r2SCAN meta-GGA gives the (0001) surface of ZrFe6Sn6 [P6/mmm] an E_vac − EF of 4.8 eV. r²SCAN+rVV10 predicts that the (11-20) surface of TaV2 [P63/mmc] has an E_vac − EF of 3.8 eV. r2SCAN meta-GGA gives a Nb4SiC3 MAX phase(10-10) slab an E_vac − EF of 3.8 eV. r2SCAN meta-GGA predicts that a Sc2N(01-13) slab [P-3m1] has an E_vac − EF of 3.2 eV. r2SCAN meta-GGA predicts that an Al5Ge(0 1 0) slab [Cmmm] has an E_vac − EF of 4.4 eV. r2SCAN meta-GGA predicts that a ZnHf2N(0 1 1) slab [Cmcm] has an E_vac − EF of 3.8 eV. r2SCAN meta-GGA gives a TlGd(1 1 0) slab [P4/mmm] an E_vac − EF of 3.3 eV. r²SCAN+rVV10 predicts that a Pd4Zr3(10-10) slab [R-3] has an E_vac − EF of 3.8 eV. r2SCAN meta-GGA predicts that an IrHf3N(1 3 0) slab [Cmcm] has an E_vac − EF of 4.0 eV. Experimentally, Eu (A2 (bcc), Im-3m) has a work function of 2.54 eV (thermionic). r²SCAN+rVV10 gives the (010) surface of Eu [Cmme] an E_vac − EF of 2.9 eV. r²SCAN+rVV10 gives a Cd7AuSb16(0 1 0) slab [I222] an E_vac − EF of 4.6 eV. r²SCAN+rVV10 gives a Sc2SiTe(10-17) slab [R-3m] an E_vac − EF of 4.6 eV. r²SCAN+rVV10 gives a V3CAs(1 3 0) slab [Cmcm] an E_vac − EF of 4.3 eV. DFT-LDA gives a Ti2Zr(11-21) slab [P6/mmm] an E_vac − EF of 3.7 eV. r²SCAN+rVV10 gives a CuPtBa2(0001) slab [P63/mmc] an E_vac − EF of 2.6 eV. RPBE gives a Mn6HfGe6(0001) slab [P6/mmm] an E_vac − EF of 4.8 eV. r²SCAN+rVV10 gives a PdNb2Te6(0001) slab [P-31m] an E_vac − EF of 4.7 eV. r2SCAN meta-GGA gives the (110) surface of Zr4Sb3 [I-43d] an E_vac − EF of 3.2 eV. GGA-PBEsol gives a Ru2ZrY(1 1 3) slab [P4/mmm] an E_vac − EF of 3.5 eV. r2SCAN meta-GGA gives the (061) surface of NdCoSi2 [Cmcm] (no spin) an E_vac − EF of 3.8 eV. r2SCAN meta-GGA predicts that an AgMg2Eu(0 4 1) slab [Cmcm] has an E_vac − EF of 3.0 eV. r2SCAN meta-GGA gives a Ti2CaN3(10-11) slab [P-3m1] an E_vac − EF of 1.4 eV. r2SCAN meta-GGA gives an AlTaHfC(10-10) slab [P63mc] an E_vac − EF of 4.0 eV. r2SCAN meta-GGA predicts that a Fe2Mn13(1 0 0) slab [P-1] has an E_vac − EF of 3.9 eV. r2SCAN meta-GGA gives the (114) surface of TaNi3Pt4 [I4/mmm] an E_vac − EF of 5.1 eV. r2SCAN meta-GGA predicts that the (100) surface of La2SnTe [I41/amd] has an E_vac − EF of 3.5 eV. r2SCAN meta-GGA gives the (11-24) surface of TiIrZn [P63/mmc] an E_vac − EF of 4.2 eV. DFT-LDA predicts that the (10-12) surface of InHf3N2 [P63/mmc] has an E_vac − EF of 3.6 eV. r2SCAN meta-GGA gives a Zr5N4(0 0 1) slab [I4/m] an E_vac − EF of 2.6 eV. r2SCAN meta-GGA gives a Ti3Zr2Si4(1 0 1) slab [P21/c] an E_vac − EF of 3.8 eV. r2SCAN meta-GGA predicts that a Cu2LiS2(10-10) slab [P-3m1] has an E_vac − EF of 4.6 eV. r2SCAN meta-GGA gives a PtTa(1 0 1) slab [P4/mmm] an E_vac − EF of 4.9 eV.